Computed values

We ran HSE06+D3(BJ) on tetragonal O in #92 (at 4 GPa) and found that its net moment is 1.00 μB per atom.

We ran ωB97X on monoclinic Li4CoSn2S7 in #5 and found that its net moment is 0.21 μB per atom.

When Ruddlesden–Popper Sr3V2O7 (ε_[100] = +3.6%, uniaxial) is calculated with BEEF-vdW, the net moment is 0.15 μB per atom.

When tetragonal MnFe6Co in #123 is calculated with PBEsol, the net moment is 2.00 μB per atom.

When hexagonal SmCo3B2 in #191 (ε_[0001] = -1.2%, uniaxial) is calculated with PBEsol, the net moment is 0.80 μB per atom. Measurements on unstrained SmCo3B2 (P6/mmm) find a saturation moment per atom of 0.0297 μB.

We ran PBEsol on orthorhombic ScMnPb in #62 and found that its net moment is 0.00 μB per atom.

When GdAuOS in Cmme is calculated with r²SCAN, the net moment is 1.75 μB per atom.

When trigonal HgMnTe2 in #156 (same cell size and shape as HgZnTe2) is calculated with LDA+SOC, the net moment is 1.20 μB per atom.

We ran HSE12 on tetragonal Co5PtCu in #107 (+1.5% shear, axes [110] and [001]) (remark: doubtful: the cells may be in different spin or electronic states, so their differences needn't come from the stated change) and found that its net moment is 1.45 μB per atom.

When rhombohedral Sc4RhCo2Cd in #166 is calculated with HSE06, the net moment is 0.27 μB per atom.

When tetragonal Co6SiSb in #123 (ε_[001] = -2.25%, uniaxial) is calculated with r²SCAN, the net moment is 0.73 μB per atom.

We ran MS0 on tetragonal LaCuSb2O7Cl in #123 (at 6 GPa) (remark: doubtful: the run may have ended in a false, metastable or unconverged electronic or spin state) and found that its net moment is 0.00 μB per atom.

We ran PBEsol+SOC on tetragonal CoNi3Cu4 in #99 and found that its net moment is 0.39 μB per atom.

When orthorhombic RuCuAl in #74 is calculated with PBEsol, the net moment is 0.15 μB per atom.

When tetragonal HfFeNi6 in #123 is calculated with OFR2, the net moment is 0.61 μB per atom.

We ran r²SCAN on NiZrGeAs in P4/nmm (at 8 GPa) and found that its net moment is 0.09 μB per atom.

We ran GAM on monoclinic MnWCo3 in #9 (same cell size and shape as TaWCo3) and found that its net moment is 1.26 μB per atom.

We ran r²SCAN-L on monoclinic NiFe2Se4 in #12 (remark: doubtful) and found that its net moment is 0.60 μB per atom.

We ran PBEsol on tetragonal ZnMnAsO in #129 (↑↑↓↓ spin order) and found that its net moment is 0.00 μB per atom.

We ran LDA on ZrCo2Al in Fm-3m and found that its net moment is 0.00 μB per atom. Experimentally, ZrCo2Al (Fm-3m) has a saturation moment per atom of 0.15 μB (L2_1).

We ran PBEsol on orthorhombic Co3Ni7 in #38 (+2% axial strain along [100] at fixed cross-section) and found that its net moment is 0.95 μB per atom.

When hexagonal ScFeSb in #186 (FM state) is calculated with LDA, the net moment is 0.43 μB per atom.

We ran MS1 on tetragonal Nb2MnFeIr2Al2 in #115 (biaxially strained by +0.75% in the (001) plane) and found that its net moment is 0.12 μB per atom.

When Ni3Cd in I4/mmm (on the lattice of Ni3Ga) is calculated with PBEsol, the net moment is 0.19 μB per atom.